cubic ErIr4Mn (#216) by r2SCAN meta-GGA (remark: not the ground state) => net magnetization 1.37 μB per atom
rhombohedral Mo3Se8Sn (#148) by r2SCAN meta-GGA => net magnetization 0.38 μB per atom
tetragonal CoIr5 (#123) by HSE06 hybrid DFT => net magnetization 0.41 μB per atom
trigonal Co4Fe3Ge2 (#164) by HISS => net magnetization 1.81 μB per atom
hexagonal S2Te2TiW (#187), uniaxial strain ε = +1% along [11-20] by DFT-LDA => net magnetization 0.03 μB per atom
cubic Al4Co3Sc (#229) by PBEsol+SOC => net magnetization 0.08 μB per atom
hexagonal InNi3, (11-20)-plane biaxial strain: +4.5%, cell clamped out of plane by vdW-DF => net magnetization 0.04 μB per atom
trigonal CoCuNi (#156) by WC => net magnetization 0.72 μB per atom
trigonal Fe2Ga2Ge (#164) by r2SCAN meta-GGA (remark: not the ground state) => net magnetization 0.87 μB per atom
orthorhombic CrMoPt8V2 (#69) by DFT-LDA (remark: not the ground state) => net magnetization 0.09 μB per atom
cubic MgNiSb (#216), cell parameters taken from InNiSb by r2SCAN+rVV10 => net magnetization 0.00 μB per atom
hexagonal chromium monosulfide (#194), cell parameters taken from CrSe by r2SCAN+SOC => net magnetization 2.00 μB per atom
tetragonal H5K2Mn (#123) by DFT (PBEsol) (remark: not the ground state) => net magnetization 0.00 μB per atom
trigonal HfS3SeV (#156) by SCAN+rVV10 => net magnetization 0.17 μB per atom
orthorhombic ordered CuSn0.5Ge0.5O3 (#25) by DFT-LDA (remark: not the ground state) => net magnetization 0.09 μB per atom
cubic AlMn2V (#225) by r2SCAN meta-GGA (remark: doubtful) => net magnetization 1.04 μB per atom; vs experimental value: saturation moment per atom = 0.455 μB (L2_1)
orthorhombic Co5Ga (#65) by DFT (PBEsol) => net magnetization 1.13 μB per atom
trigonal C3CrSiTa (#156), cell parameters taken from TaMoSiC3 by HISS => net magnetization 0.50 μB per atom
tetragonal F2FeO2Sr2 (#139) by WC => net magnetization 0.46 μB per atom
tetragonal FePb2 (#136) by HSE06 hybrid DFT (remark: not the ground state; doubtful: the cell isn't fully relaxed) => net magnetization 1.00 μB per atom
rutile vanadium dioxide (#136), (110) biaxial strain, ε = -0.75% by rev-vdW-DF2 => net magnetization 0.33 μB per atom
hexagonal Mn2Pb (#194) by LDA (VWN) => net magnetization 1.98 μB per atom
tetragonal CoFePt2 (#119) by AM05 (remark: not the ground state) => net magnetization 0.47 μB per atom
orthorhombic MnO6Pd3 (#65) by r2SCAN+rVV10 => net magnetization 0.45 μB per atom
hexagonal CN4Ti2V3 (#187), cell parameters taken from Ti2Nb3CN4 by DFT (PBEsol) => net magnetization 0.12 μB per atom
tetragonal FeHgPt2 (#123) by SOGGA => net magnetization 0.88 μB per atom
orthorhombic Co2MnSn3 (#65), (100) biaxial strain, ε = -1% by DFT-LDA => net magnetization 0.57 μB per atom
rhombohedral BiFe2NaO6 (#146) by HSE06 hybrid DFT => net magnetization 0.80 μB per atom
LiMn2GaO4 (I-42m) by TASK (remark: not the ground state) => net magnetization 1.25 μB per atom
hexagonal AuPbPr (#186) by PBEsol+U => net magnetization 0.68 μB per atom
hexagonal Fe3PbSn2 (#191) by HSE12s (remark: not the ground state) => net magnetization 1.48 μB per atom
FeIr3 (P4/mmm) by PBEsol+SOC => net magnetization 0.00 μB per atom